Computed values

With r²SCAN+rVV10 shifted to the HSE06 gap, we obtain for In5IBr4 (C2/m) a n(589 nm) at 45° from c of 3.17, an index of refraction at 589 nm along a principal axis tilted 20° from a of 3.39 and a RI at 589 nm (along b) of 3.50. Calculations on Ag₂HgF₄ (Imma, No. 74) with r²SCAN shifted to the HSE06 gap yield a refractive index along the a axis at 589 nm of 1.83, a RI at 589 nm (along b) of 1.91 and a refractive index along the c axis at 589 nm of 1.94. Calculations on Ba₂MgBi₂ (Cmc2₁, No. 36) with r²SCAN+rVV10 shifted to the HSE06 gap yield a refractive index along the a axis at 589 nm of 3.84, a RI at 589 nm (along b) of 4.25 and a refractive index along the c axis at 589 nm of 4.23. Calculations on CsCuBrCl (Cmcm) with r²SCAN+rVV10 shifted to the HSE06 gap yield a refractive index along the a axis at 589 nm of 1.91, a RI at 589 nm (along b) of 1.86 and a refractive index along the c axis at 589 nm of 1.84. With r²SCAN+rVV10 shifted to the HSE06 gap, we obtain for BaAg₂GeSe₂S₂ (C2, No. 5) a RI at 589 nm (along b) of 2.61, an index of refraction at 589 nm along a principal axis tilted 15° from a of 2.78 and a n(589 nm) at 28° from c of 2.83. Calculations on CaVSi₄O₁₀ (P4/ncc, No. 130) with r²SCAN+U shifted to the HSE06 gap yield a refractive index at 589 nm (E ⊥ c) of 1.62 and a refractive index along the c axis at 589 nm of 1.64. Calculations on Ag₃CuS₂ (R3̄m, No. 166) with r²SCAN+rVV10 shifted to the HSE06 gap yield a refractive index at 589 nm (E ⊥ c) of 2.52 and a refractive index along the c axis at 589 nm of 2.58. With r²SCAN+rVV10 shifted to the HSE06 gap, we obtain for C4H4Al2Br6N2 (P21/c) a RI (589 nm, ⊥ bc plane) of 1.74, a RI at 589 nm (along b) of 1.83 and a refractive index along the c axis at 589 nm of 1.85. Calculations on NH2TeF5 (P21) with r²SCAN+rVV10 shifted to the HSE06 gap yield an index of refraction at 589 nm along a principal axis tilted 23° from a of 1.52, a n(589 nm) at 45° from c of 1.53 and a RI at 589 nm (along b) of 1.56. With r²SCAN shifted to the HSE06 gap, we obtain for metamunirite (NaVO₃) a refractive index along the a axis at 589 nm of 1.96, a RI at 589 nm (along b) of 1.89 and a refractive index along the c axis at 589 nm of 2.02. In the lab, NaVO3 (Pnma) shows a refractive index of 1.78 (β, metamunirite, at 589 nm, least principal value). Calculations on C₆H₁₀ClN₃ (C2/c, No. 15) with r²SCAN+rVV10 shifted to the HSE06 gap yield a RI at 589 nm (along b) of 1.67, a n(589 nm) at 7° from c of 1.72 and a n(589 nm) nearly ⊥ bc of 1.86. Calculations on Na₂BaH₄ (Cmcm, No. 63) with r²SCAN+rVV10 shifted to the HSE06 gap yield a refractive index along the a axis at 589 nm of 1.89, a RI at 589 nm (along b) of 1.86 and a refractive index along the c axis at 589 nm of 1.84. Calculations on Na₃LiRu₂O₆ (C2/m, No. 12) with r²SCAN shifted to the HSE06 gap yield a n(589 nm) at 18° from c of 2.16, an index of refraction at 589 nm along a principal axis tilted 29° from a of 2.96 and a refractive index at 589 nm for light polarized at 31° to b of 4.51. Calculations on C₇H₄CuNS₂ (I4̄, No. 82) with r²SCAN+rVV10 shifted to the HSE06 gap yield a refractive index at 589 nm (E ⊥ c) of 2.04 and a refractive index along the c axis at 589 nm of 2.28. Calculations on VO(PO₄) (P4₂/mbc, No. 135) with r²SCAN shifted to the HSE06 gap yield a refractive index at 589 nm (E ⊥ c) of 2.01 and a refractive index along the c axis at 589 nm of 2.03. Calculations on C14H8Br6 (P-1) with r²SCAN+rVV10 shifted to the HSE06 gap yield an index of refraction at 589 nm along a principal axis tilted 28° from a of 1.82, a n(589 nm) at 49° from c of 2.06 and a n(589 nm) at 48° from c of 2.19. Calculations on Na₃HO (P2₁/m, No. 11) with r²SCAN shifted to the HSE06 gap yield a RI at 589 nm (along b) of 1.65, a n(589 nm) at 33° from c of 1.70 and an index of refraction at 589 nm along a principal axis tilted 37° from a of 1.71. Calculations on RbTlIrF₆ (P3̄1c, No. 163) with r²SCAN shifted to the HSE06 gap yield a refractive index at 589 nm (E ⊥ c) of 1.90 and a refractive index along the c axis at 589 nm of 1.76. Calculations on SrHgBr₄ (I4₁/a, No. 88) with r²SCAN+rVV10 shifted to the HSE06 gap yield a refractive index at 589 nm (E ⊥ c) of 2.11 and a refractive index along the c axis at 589 nm of 2.03. Calculations on CaAl₂TiO₆ (C2/c, No. 15) with r²SCAN shifted to the HSE06 gap yield a n(589 nm) nearly ⊥ bc of 1.75, a RI at 589 nm (along b) of 1.78 and a n(589 nm) at 4° from c of 1.84. Calculations on RbAg₂CrCl₈ (P1̄, No. 2) with r²SCAN+U+rVV10 shifted to the HSE06 gap yield a refractive index at 589 nm for light polarized at 16° to b of 1.19, an index of refraction at 589 nm along a principal axis tilted 20° from a of 1.85 and a n(589 nm) at 40° from c of 2.38. With r²SCAN shifted to the HSE06 gap, we obtain for ZnBeSe₂ (Pna2₁, No. 33) a refractive index along the a axis at 589 nm of 2.50, a RI at 589 nm (along b) of 2.52 and a refractive index along the c axis at 589 nm of 2.54. With r²SCAN+U shifted to the HSE06 gap, we obtain for LiBiNiF₆ (P4₂nm, No. 102) a refractive index at 589 nm (E ⊥ c) of 1.64 and a refractive index along the c axis at 589 nm of 1.67. With r²SCAN shifted to the HSE06 gap, we obtain for Pb2Pa2O7 (Cmmm) a refractive index along the a axis at 589 nm of 2.45, a RI at 589 nm (along b) of 2.30 and a refractive index along the c axis at 589 nm of 2.32. Calculations on KLiPO₃F·H₂O (P2₁/c, No. 14) with r²SCAN shifted to the HSE06 gap yield a RI at 589 nm (along b) of 1.48, an index of refraction at 589 nm along a principal axis tilted 6° from a of 1.48 and a refractive index at 589 nm approximately along c* of 1.50. With r²SCAN+U shifted to the HSE06 gap, we obtain for Li4CrTaO6 (C2) a n(589 nm, E ⊥ ab) of 1.92, a RI at 589 nm (along b) of 2.01 and a refractive index along the a axis at 589 nm of 2.02. Calculations on MnSi(BO3)2 (R-3) with r²SCAN+U shifted to the HSE06 gap yield a refractive index at 589 nm (E ⊥ c) of 1.78 and a refractive index along the c axis at 589 nm of 1.72. With r²SCAN+rVV10 shifted to the HSE06 gap, we obtain for Sr₂YUS₆ (P2₁/c, No. 14) an index of refraction at 589 nm along a principal axis tilted 8° from a of 2.48, a refractive index at 589 nm approximately along c* of 2.50 and a RI at 589 nm (along b) of 2.51. With r²SCAN shifted to the HSE06 gap, we obtain for Sr₆Nb₂O₁₁ (P1, No. 1) an index of refraction at 589 nm along a principal axis tilted 42° from a of 1.96, a refractive index at 589 nm for light polarized at 14° to b of 1.97 and a refractive index at 589 nm approximately along c* of 1.98. Calculations on LaMg₂MnH₈ (P3̄m1, No. 164) with r²SCAN shifted to the HSE06 gap yield a refractive index at 589 nm (E ⊥ c) of 2.42 and a refractive index along the c axis at 589 nm of 2.74. Calculations on C₁₀H₆Cl₆HgN₂ (P4̄b2, No. 117) with r²SCAN+rVV10 shifted to the HSE06 gap yield a refractive index at 589 nm (E ⊥ c) of 1.94 and a refractive index along the c axis at 589 nm of 1.70. With r²SCAN shifted to the HSE06 gap, we obtain for Na₂CaOsO₆ (P2₁/c, No. 14) a RI (589 nm, ⊥ bc plane) of 2.78, a RI at 589 nm (along b) of 2.85 and a refractive index along the c axis at 589 nm of 2.88.